CrFeB (chromium iron boride) (space group No. 46); DFT (r2SCAN) (remark: metallic, and in good metals electrons carry most of the heat); bulk modulus divided by modulus of rigidity: 1.25; longitudinal elastic wave velocity (v_l): 7.80 km s⁻¹; shear wave velocity: 4.85 km s⁻¹; Debye-averaged speed of sound: 5.35 km s⁻¹; Debye temperature T_D: 761 K; amorphous limit of the lattice thermal conductivity: 2.2 W/mK
BaAu2SnTe4 (barium gold tin telluride) (space group No. 23); r2SCAN+rVV10; formation energy: -0.61 eV per atom
Ba8Sr6Ni intermetallic (space group No. 148); DFT (r2SCAN); magnetic moment per atom: 0.09 μ_B/atom
ZrAlB4 (space group P6/mmm); DFT (r2SCAN); Zr 4d partial density of states at the Fermi level per eV per Zr atom: 0.56; Al 3p partial density of states at the Fermi level per eV per Al atom: 0.033; B 2p partial density of states at the Fermi level per eV per B atom: 0.089
Ca3Ni4As4 (space group Immm); DFT (r2SCAN); elastic tensor component C44: 43.7 GPa; elastic tensor component C55: 43.2 GPa; elastic tensor component C66: 36.3 GPa
Y2Ni4Ge3Sb (space group No. 115); DFT (r2SCAN); unscreened intraband plasma energy: 4.64 eV; smallest principal Drude plasma energy ħω_p: 4.05 eV; energy of the lowest plasmon mode: 16.01 eV; Q_LSP (−ε′/ε″) at 633 nm: 0.00; absorptance averaged over the solar spectrum in the opaque limit: 44 %; T_lum (film thickness 10 nm): 35 %
TiTaMo intermetallic (space group No. 156); DFT (r2SCAN); imaginary part of the dielectric constant due to interband transitions at 3 eV: 22; imaginary part of the dielectric constant due to interband transitions at 5 eV: 17
MgZnS2 (magnesium zinc sulfide) (space group No. 122); r2SCAN shifted to the HSE06 gap; long-wavelength index of refraction: 2.12; electronic dielectric constant: 4.49; n(589 nm): 2.19; long-wavelength birefringence: 0.007; birefringence at 589 nm: 0.008; V-number: 22